Computed values

breaking of the Si–N bond by an aqueous F⁻ ion in a Si(NHSiH3)(OSiH3)(OH)-NHSiH3 cluster representing silicon oxynitride, 3 further explicit waters, etchant at 1 mol/L, an alternative to the lowest path found, associative path / ωB97M-V/SMD//B3LYP-D4 (remark: this method missed its lab check; ωB97M-V's Si-N barriers are far below those from measured etch rates) / Gibbs energy of activation at 25 °C taken as the largest increase from the reactants or any preceding minimum: 70.0 kJ mol⁻¹
silicon–carbon bond scission by the HF2⁻ ion in water for SiC or SiCO modeled as the cluster Si(OH)3-CH2CH2SiH3, 3 further explicit waters, etchant at 1 mol/L, an alternative to the lowest path found, dissociative path / ωB97M-V/C-PCM//B3LYP-D4 (remark: this method missed its lab check; the vibrations don't confirm a saddle) / Gibbs energy of activation at 25 °C taken as the largest increase from the reactants or any preceding minimum: 197.2 kJ mol⁻¹
the aqueous cleavage of the In-Sb bond of In(OH)2(H2O)-SbH2 (a cluster model of InSb) by HBr, 3 further explicit waters, etchant at 1 mol/L, its parts already together, direct path with no adduct / ωB97M-V/C-PCM//B3LYP-D4 (remark: this method missed its lab check; a lower path may exist; the metal has fewer neighbors than in many solids, so may react far more easily than its film; the metal may hold too few waters; ωB97M-V's barriers on metals are below measured ones) / Δ‡G at 25 °C (greatest increase from the reactants or any preceding local minimum, counting those off the path): 171.1 kJ mol⁻¹ / log10(k_Eyring/s⁻¹) per bond at 25 °C with 1 mol/L pre-associated etchant: -17.2
reaction in water in which HF, acting with acetic acid, cleaves the Si–O bond of a Si(OSiH3)F2-OSiH3 cluster used to model SiO2, 3 further explicit waters, etchant at 1 mol/L, its parts already together, an alternative to the lowest path found, associative path / ωB97M-V/C-PCM//B3LYP-D4 (remark: this method missed its lab check) / Gibbs energy of activation at 25 °C taken as the largest increase from the reactants or any preceding minimum: 56.2 kJ mol⁻¹
aqueous-phase H2O2 oxidation of the Si(OH)3-SiH3 cluster model of Si at its Si-Si bond, 6 further explicit waters, etchant at 1 mol/L, an alternative to the lowest path found, multistep oxidation / ωB97M-V/C-PCM//B3LYP-D4 (remark: this method missed its lab check) / Gibbs energy of activation at 25 °C taken as the largest increase from the reactants or any preceding minimum: 101.2 kJ mol⁻¹
aqueous SiH2(NH2)-NHSiH3 + H3O⁺ reaction (acid hydrolysis of the Si–N bond, cluster model of hydrogen-rich nitride or polysilazane), 3 further explicit waters, etchant at 1 mol/L, associative path / PBE0-D3(BJ)/SMD//B3LYP-D4 (remark: this method missed its lab check; probably overstates the barrier, as another protonated group would leave first; rough, as its top isn't a saddle; ωB97M-V's Si-N barriers are far below those from measured etch rates) / Gibbs energy of activation at 25 °C taken as the largest increase from the reactants or any preceding minimum: 24.5 kJ mol⁻¹ / log10 of the per-bond transition state theory rate in s⁻¹ at 25 °C in 1 M etchant: 8.5
the aqueous cleavage of the Ge-Ge bond of Ge(GeH3)2F-GeH3 (a cluster model of germanium) by HF, 3 further explicit waters, etchant at 1 mol/L, direct path with no adduct / r²SCAN-D4/SMD//B3LYP-D4 (remark: this method missed its lab check; ωB97M-V's barriers for Ge and SiGe are far above those from measured etch rates) / Gibbs energy of activation at 25 °C taken as the largest increase from the reactants or any preceding minimum: 140.1 kJ mol⁻¹ / log10 of the per-bond transition state theory rate in s⁻¹ at 25 °C in 1 M etchant: -11.8
ethylenediamine-promoted Si–O bond hydrolysis of the SiO2 cluster model Si(OH)2F-OSiH3 in water, 3 further explicit waters, etchant at 1 mol/L, an alternative to the lowest path found, associative path / LC-ωPBE-D3(BJ)/SMD//B3LYP-D4 (remark: this method missed its lab check) / Gibbs energy of activation at 25 °C taken as the largest increase from the reactants or any preceding minimum: 49.4 kJ mol⁻¹
aqueous cleavage of the Si-O bond of SiH2(OH)-OSiH3 (a cluster model of hydrogen silsesquioxane) by water (helped by H3PO4), 3 further explicit waters, etchant at 1 mol/L, an alternative to the lowest path found, direct path with no adduct / PBE0-D3(BJ)/SMD//B3LYP-D4 (remark: this method missed its lab check) / Gibbs energy of activation at 25 °C taken as the largest increase from the reactants or any preceding minimum: 74.4 kJ mol⁻¹
the aqueous cleavage of the Si-Sn bond of SiH3-SnH3 (a cluster model of SiGeSn) by HF2⁻, 3 further explicit waters, etchant at 1 mol/L, associative path / ωB97M-V/C-PCM//B3LYP-D4 (remark: this method missed its lab check) / Gibbs energy of activation at 25 °C taken as the largest increase from the reactants or any preceding minimum: 53.3 kJ mol⁻¹ / log10 of the per-bond transition state theory rate in s⁻¹ at 25 °C in 1 M etchant: 3.5
Si–O bond-breaking reaction of the OH⁻ anion with the titanium silicate cluster Si(OH)3-OTi(OH)3 in water, 3 further explicit waters, etchant at 1 mol/L, associative path / LC-ωPBE-D3(BJ)/SMD//B3LYP-D4 (remark: this method missed its lab check; the metal has fewer neighbors than in many solids, so may react far more easily than its film; the metal may hold too few waters; forms with a further bridge, which can be much lower, were left out) / Gibbs energy of activation at 25 °C taken as the largest increase from the reactants or any preceding minimum: 77.6 kJ mol⁻¹ / log10 of the per-bond transition state theory rate in s⁻¹ at 25 °C in 1 M etchant: -0.8
Si-Si bond breaking by aqueous HF in the presence of acetic acid for silicon modeled as a Si(OH)3-SiH3 cluster, 3 further explicit waters, etchant at 1 mol/L, its parts already together, associative path / PBE0-D3(BJ)/SMD//B3LYP-D4 (remark: this method missed its lab check) / Gibbs energy of activation at 25 °C taken as the largest increase from the reactants or any preceding minimum: 70.1 kJ mol⁻¹ / log10(k_Eyring/s⁻¹) per bond at 25 °C with 1 mol/L pre-associated etchant: 0.5
aqueous cleavage of the Si-N bond of Si(OPO(OH)2)(OH)2-NHSiH3 (a cluster model of nitride in phosphoric acid) by water, 3 further explicit waters, in pure water, associative path / r²SCAN-D4/SMD//B3LYP-D4 (remark: this method missed its lab check; ωB97M-V's Si-N barriers are far below those from measured etch rates) / Gibbs energy of activation at 25 °C taken as the largest increase from the reactants or any preceding minimum: 35.3 kJ mol⁻¹ / log10 of the pseudo-first-order Eyring rate constant per bond in s⁻¹ at 25 °C in pure water: 6.6
the aqueous cleavage of the Ge-Ge bond of Ge(OH)3-GeH3 (a cluster model of germanium) by HF, 3 further explicit waters, etchant at 1 mol/L, associative path / LC-ωPBE-D3(BJ)/SMD//B3LYP-D4 (remark: this method missed its lab check; ωB97M-V's barriers for Ge and SiGe are far above those from measured etch rates) / Gibbs energy of activation at 25 °C taken as the largest increase from the reactants or any preceding minimum: 171.1 kJ mol⁻¹ / log10 of the per-bond transition state theory rate in s⁻¹ at 25 °C in 1 M etchant: -17.2
breaking of the Si-N bond by OH⁻(aq) in SiN_x modeled as the cluster Si(OH)3-NH2, no further explicit waters, etchant at 1 mol/L, associative path / ωB97M-V/C-PCM//B3LYP-D4 (remark: this method missed its lab check; with so few waters the separated reactants lie too high, so the etchant seems too reactive; ωB97M-V's Si-N barriers are far below those from measured etch rates) / Gibbs energy of activation at 25 °C taken as the largest increase from the reactants or any preceding minimum: 100.3 kJ mol⁻¹ / log10 of the per-bond transition state theory rate in s⁻¹ at 25 °C in 1 M etchant: -4.8
B–O bond cleavage in B(OH)2-OSi(OH)3 (a borosilicate glass cluster model) by H3PO4 in aqueous solution, 3 further explicit waters, etchant at 1 mol/L, an alternative to the lowest path found, associative path / PBE0-D3(BJ)/SMD//B3LYP-D4 (remark: this method missed its lab check) / Gibbs energy of activation at 25 °C taken as the largest increase from the reactants or any preceding minimum: 49.1 kJ mol⁻¹